DFT results

HSE06-D3(BJ)//r2SCAN+rVV10 predicts that the reaction O-AlMe2* + Me2NNH2 → O-AlMe(NHNMe2)* + CH4 (co-reactant's ligand exchange; following O-H* + AlMe3 → O-AlMe2* + CH4; the grafted Al is bonded to one O and one OH of the surface) on α-cristobalite SiO2(101) with a single-silanol density of 4.9 nm⁻² (1.63 nm² cell) has a theoretical gap between the highest occupied and lowest unoccupied levels of the unreacted thin slab (surface states included) of 5.93 eV, a highest occupied level of the slab relative to the vacuum level before the reaction of -7.30 eV, an E_LUMO − E_vac of the slab before reaction of -1.37 eV and a theoretical energy gap of the thin slab including surface states at the reaction's saddle point of 6.26 eV.

HSE06-D3(BJ)//r2SCAN+rVV10 gives the etch step (*N)2SiF2 + HCl(g) → (*N)SiClF2 + *NH (HCl breaking the Si-N back bond; once the site has reacted with 1 HF; the site also has a dative bond to *NH2) on F/NH-terminated β-Si3N4(0001) (6.0 F/nm², 6.0 NH/nm²) (1.50 nm² cell) (remark: one edge is a state of the slab's back) a theoretical gap between the highest occupied and lowest unoccupied levels of the thin slab before reaction, including surface states of 5.00 eV, a highest occupied level of the slab relative to the vacuum level before reaction of -7.13 eV, a vacuum-aligned LUMO level of the starting slab of -2.13 eV and a theoretical E_gap (thin slab, incl. surface states, TS) of 5.01 eV.

r2SCAN+rVV10 predicts that the reaction GeH3SiH3(g) + H* → GeH3* + SiH4(g) (exchange with a surface group; the molecule's Ge atom gives one of its own H atoms to the leaving group, and takes the surface's) at a surface Si atom on (001)-oriented silicon with a chemisorbed hydrogen adlayer (2×1 reconstruction) (2.36 nm² cell) (remark: its k-points omit Γ, so the gap may be too wide) has a theoretical gap between the highest occupied and lowest unoccupied levels of the unreacted thin slab (surface states included) of 1.97 eV and a theoretical E_LUMO − E_HOMO of the thin slab after the step (surface states counted, any volatile product removed) of 1.97 eV.

HSE06-D3(BJ)//r2SCAN+rVV10 gives the etch step *NH + HCl(g) → Cl (held as an anion, near the surface but with no covalent bond to it) + *NH-H (HCl splitting its H-Cl bond) on AlN(10-10) with each topmost Al capped by one OH and each topmost N by one H (0.93 nm² cell) (remark: the surface is metastable, as it has a lower form) a theoretical gap between the highest occupied and lowest unoccupied levels of the thin slab before reaction, including surface states of 5.85 eV, a highest occupied level of the slab relative to the vacuum level before reaction of -7.55 eV and a vacuum-aligned LUMO level of the starting slab of -1.69 eV.

HSE06-D3(BJ)//r2SCAN+rVV10 gives the etch step (*Ge)GeH3 → *GeH + GeH2(g) (GeH2 leaving; once the site has reacted with 2 H2) on slab of Ge(111) whose top-layer atoms are each capped with one H (1.25 nm² cell) (remark: its k-points omit Γ, so the gap may be too wide; may include the relief of strain in an etched pit) a theoretical post-step slab gap (thin slab, incl. surface states, free of gaseous products) of 1.90 eV, an E_HOMO of the reacted slab (E_vac = 0, any gas product removed) of -4.89 eV and a vacuum-aligned lowest unoccupied level of the product slab, free of gaseous products of -3.00 eV.